* triclinic PdPt4Sb in P-1, No. 2: DFT-r2SCAN 5p orbital population per Sb atom (occupied states) 3.1, mean energy of the filled antimony 5p states measured from the Fermi level -5.48 eV
* Sr4Th3ZrN8 in R-3m: DFT-r2SCAN 2p orbital population per N atom (occupied states) 4.3, centroid of the occupied N 2p PDOS (E_VBM = 0) -1.67 eV
* Sr2Zr2Sb2OF2 in I4/mmm: DFT-r2SCAN 4d orbital population per Zr atom (occupied states) 2.8, mean energy of the filled zirconium 4d states measured from the Fermi level -2.89 eV, 5s orbital population per Sb atom (occupied states) 1.7, mean energy of the filled antimony 5s states measured from the Fermi level -9.43 eV, 5p orbital population per Sb atom (occupied states) 4.2, mean energy of the filled antimony 5p states measured from the Fermi level -2.47 eV
* orthorhombic tricesium phosphate (Cs3PO4) in Pnma, No. 62: DFT-r2SCAN 5p orbital population per Cs atom (occupied states) 5.9, centroid of the occupied Cs 5p PDOS (E_VBM = 0) -7.31 eV, 3p orbital population per P atom (occupied states) 1.1, centroid of the occupied P 3p PDOS (E_VBM = 0) -4.17 eV, 2p orbital population per O atom (occupied states) 5.2, centroid of the occupied O 2p PDOS (E_VBM = 0) -1.96 eV
* tetragonal V4GaAl in P4/mmm, No. 123: DFT-r2SCAN 3p orbital population per Al atom (occupied states) 2.5, mean energy of the filled aluminum 3p states measured from the Fermi level -2.73 eV
* Y2PtB10 in Pbam: DFT-r2SCAN 4d orbital population per Y atom (occupied states) 1.7, mean energy of the filled yttrium 4d states measured from the Fermi level -4.24 eV, 5d orbital population per Pt atom (occupied states) 8.5, mean energy of the filled platinum 5d states measured from the Fermi level -5.16 eV, 2p orbital population per B atom (occupied states) 2.5, mean energy of the filled boron 2p states measured from the Fermi level -5.59 eV
* triclinic Cu5Mn2(PO4)4(OH)2 in P-1, No. 2: r2SCAN+U 3p orbital population per P atom (occupied states) 1.0, centroid of the occupied P 3p PDOS (E_VBM = 0) -5.91 eV, 2p orbital population per O atom (occupied states) 5.1, centroid of the occupied O 2p PDOS (E_VBM = 0) -3.81 eV
* orthorhombic Co2Ir3Pt2 in Cmmm, No. 65: DFT-r2SCAN 3d orbital population per Co atom (occupied states) 7.6, mean energy of the filled cobalt 3d states measured from the Fermi level -2.81 eV, 5d orbital population per Ir atom (occupied states) 7.9, mean energy of the filled iridium 5d states measured from the Fermi level -3.81 eV, 5d orbital population per Pt atom (occupied states) 8.9, mean energy of the filled platinum 5d states measured from the Fermi level -3.52 eV
* ScZrTi2Bi2 in I4mm: DFT-r2SCAN 3d orbital population per Sc atom (occupied states) 2.0, mean energy of the filled scandium 3d states measured from the Fermi level -1.69 eV, 4d orbital population per Zr atom (occupied states) 3.3, mean energy of the filled zirconium 4d states measured from the Fermi level -1.85 eV, 3d orbital population per Ti atom (occupied states) 3.0, mean energy of the filled titanium 3d states measured from the Fermi level -1.42 eV
* hexagonal Y3RuIn3Ge2 in P-62m, No. 189: DFT-r2SCAN 5p orbital population per In atom (occupied states) 2.1, mean energy of the filled indium 5p states measured from the Fermi level -3.19 eV, 4s orbital population per Ge atom (occupied states) 1.3, mean energy of the filled germanium 4s states measured from the Fermi level -8.85 eV, 4p orbital population per Ge atom (occupied states) 3.1, mean energy of the filled germanium 4p states measured from the Fermi level -2.74 eV
* rhombohedral CaScSe2 in R-3m, No. 166: DFT-r2SCAN 3d orbital population per Sc atom (occupied states) 1.9, mean energy of the filled scandium 3d states measured from the Fermi level -3.22 eV, 4p orbital population per Se atom (occupied states) 5.1, mean energy of the filled selenium 4p states measured from the Fermi level -4.79 eV
* Rb4La3BiS8 in R-3m: r2SCAN+rVV10 4p orbital population per Rb atom (occupied states) 6.0, centroid of the occupied Rb 4p PDOS (E_VBM = 0) -9.96 eV, 5d orbital population per La atom (occupied states) 1.7, 4f orbital population per La atom (occupied states) 0.2, centroid of the occupied La 4f PDOS (E_VBM = 0) -0.70 eV, 6s orbital population per Bi atom (occupied states) 2.0
* C8H16N2O6 in P21/c: r2SCAN+rVV10 2p orbital population per N atom (occupied states) 3.4, centroid of the occupied N 2p PDOS (E_VBM = 0) -7.81 eV
* rhombohedral K4HgBi2 in R-3m, No. 166: r2SCAN+rVV10 6p orbital population per Bi atom (occupied states) 4.5, centroid of the occupied Bi 6p PDOS (E_VBM = 0) -0.74 eV
* Ba2(C2O4)2·7H2O in C2/c: r2SCAN+rVV10 5p orbital population per Ba atom (occupied states) 6.0, centroid of the occupied Ba 5p PDOS (E_VBM = 0) -9.90 eV, 1s orbital population per H atom (occupied states) 0.4, centroid of the occupied H 1s PDOS (E_VBM = 0) -6.84 eV, 2p orbital population per C atom (occupied states) 1.9, centroid of the occupied C 2p PDOS (E_VBM = 0) -6.02 eV
* cubic Er6Zn23 in Fm-3m, No. 225: DFT-r2SCAN 5d orbital population per Er atom (occupied states) 2.8, mean energy of the filled erbium 5d states measured from the Fermi level -2.10 eV, 3d orbital population per Zn atom (occupied states) 10, mean energy of the filled zinc 3d states measured from the Fermi level -7.71 eV
* tetragonal SrPdBi in I41md, No. 109: r2SCAN+rVV10 4d orbital population per Pd atom (occupied states) 9.5, mean energy of the filled palladium 4d states measured from the Fermi level -2.69 eV, 6s orbital population per Bi atom (occupied states) 1.8, mean energy of the filled bismuth 6s states measured from the Fermi level -10.93 eV, 6p orbital population per Bi atom (occupied states) 4.1, mean energy of the filled bismuth 6p states measured from the Fermi level -2.31 eV
* tetragonal AgMn2InSe4 in I-42m, No. 121: r2SCAN+rVV10 5p orbital population per In atom (occupied states) 1.6, 4p orbital population per Se atom (occupied states) 4.9, centroid of the occupied Se 4p PDOS (E_VBM = 0) -2.56 eV
* Eu3Ta2N6 in I4/mmm: DFT-r2SCAN 5d orbital population per Eu atom (occupied states) 1.2, mean energy of the filled europium 5d states measured from the Fermi level -3.02 eV, 4f orbital population per Eu atom (occupied states) 6.5, mean energy of the filled europium 4f states measured from the Fermi level -0.60 eV, 5d orbital population per Ta atom (occupied states) 2.7, mean energy of the filled tantalum 5d states measured from the Fermi level -3.97 eV
* monoclinic La2PtCu in P21/m, No. 11: DFT-r2SCAN 5d orbital population per La atom (occupied states) 2.2, mean energy of the filled lanthanum 5d states measured from the Fermi level -2.18 eV, 4f orbital population per La atom (occupied states) 0.2, mean energy of the filled lanthanum 4f states measured from the Fermi level -2.13 eV, 5d orbital population per Pt atom (occupied states) 8.9, mean energy of the filled platinum 5d states measured from the Fermi level -3.54 eV
* tetragonal LaCu2SiP in I4mm, No. 107: DFT-r2SCAN 3p orbital population per Si atom (occupied states) 3.1, mean energy of the filled silicon 3p states measured from the Fermi level -3.78 eV, 3p orbital population per P atom (occupied states) 3.8, mean energy of the filled phosphorus 3p states measured from the Fermi level -4.49 eV
* tetragonal Ra2TeF2 in I4/mmm, No. 139: r2SCAN+rVV10 5s orbital population per Te atom (occupied states) 1.9, centroid of the occupied Te 5s PDOS (E_VBM = 0) -9.18 eV, 5p orbital population per Te atom (occupied states) 5.4, centroid of the occupied Te 5p PDOS (E_VBM = 0) -0.90 eV, 2p orbital population per F atom (occupied states) 5.8, centroid of the occupied F 2p PDOS (E_VBM = 0) -4.94 eV
* CsNa2GaF6 in R3: DFT-r2SCAN 2p orbital population per F atom (occupied states) 5.7, centroid of the occupied F 2p PDOS (E_VBM = 0) -1.05 eV
* tetragonal Ta3Sb in P4/mmm, No. 123: DFT-r2SCAN 5d orbital population per Ta atom (occupied states) 4.1, mean energy of the filled tantalum 5d states measured from the Fermi level -2.46 eV, 5s orbital population per Sb atom (occupied states) 1.4, mean energy of the filled antimony 5s states measured from the Fermi level -11.11 eV, 5p orbital population per Sb atom (occupied states) 3.4, mean energy of the filled antimony 5p states measured from the Fermi level -4.70 eV
* ZnSb2 in P21/c: r2SCAN+rVV10 3d orbital population per Zn atom (occupied states) 10, centroid of the occupied Zn 3d PDOS (E_VBM = 0) -7.28 eV, 5s orbital population per Sb atom (occupied states) 1.7, centroid of the occupied Sb 5s PDOS (E_VBM = 0) -9.44 eV, 5p orbital population per Sb atom (occupied states) 3.7, centroid of the occupied Sb 5p PDOS (E_VBM = 0) -2.81 eV
* monoclinic C18H14FNO4 in P21, No. 4: r2SCAN+rVV10 2p orbital population per C atom (occupied states) 2.7, centroid of the occupied C 2p PDOS (E_VBM = 0) -5.51 eV, 1s orbital population per H atom (occupied states) 0.7, centroid of the occupied H 1s PDOS (E_VBM = 0) -5.98 eV, 2p orbital population per O atom (occupied states) 4.4, centroid of the occupied O 2p PDOS (E_VBM = 0) -4.57 eV
* tetragonal La4Mo2O11 in P42/n, No. 86: r2SCAN+U 5d orbital population per La atom (occupied states) 1.1, centroid of the occupied La 5d PDOS (E_VBM = 0) -3.39 eV, 4f orbital population per La atom (occupied states) 0.2, centroid of the occupied La 4f PDOS (E_VBM = 0) -2.37 eV, 4d orbital population per Mo atom (occupied states) 3.6, centroid of the occupied Mo 4d PDOS (E_VBM = 0) -4.45 eV
* VMoNi in P4/nmm: DFT-r2SCAN 3d orbital population per V atom (occupied states) 3.9, mean energy of the filled vanadium 3d states measured from the Fermi level -2.20 eV, 4d orbital population per Mo atom (occupied states) 5.3, mean energy of the filled molybdenum 4d states measured from the Fermi level -2.65 eV, 3d orbital population per Ni atom (occupied states) 8.8, mean energy of the filled nickel 3d states measured from the Fermi level -2.28 eV
* Sr3Sn2As4 in P21/c: r2SCAN+rVV10 5s orbital population per Sn atom (occupied states) 1.3, centroid of the occupied Sn 5s PDOS (E_VBM = 0) -7.85 eV, 5p orbital population per Sn atom (occupied states) 2.4, 4s orbital population per As atom (occupied states) 1.7, centroid of the occupied As 4s PDOS (E_VBM = 0) -10.05 eV, 4p orbital population per As atom (occupied states) 4.3
* orthorhombic Ba3CaCuSi6O17 in Ama2, No. 40: r2SCAN+U 2p orbital population per O atom (occupied states) 5.2, centroid of the occupied O 2p PDOS (E_VBM = 0) -3.01 eV
* monoclinic Ba2HfS4 in P21/m, No. 11: r2SCAN+rVV10 5p orbital population per Ba atom (occupied states) 6.0, centroid of the occupied Ba 5p PDOS (E_VBM = 0) -11.88 eV, 5d orbital population per Hf atom (occupied states) 2.8, 3p orbital population per S atom (occupied states) 5.0, centroid of the occupied S 3p PDOS (E_VBM = 0) -1.37 eV
* orthorhombic Mn5Co6As in Immm, No. 71: DFT-r2SCAN 4p orbital population per As atom (occupied states) 3.8, mean energy of the filled arsenic 4p states measured from the Fermi level -5.40 eV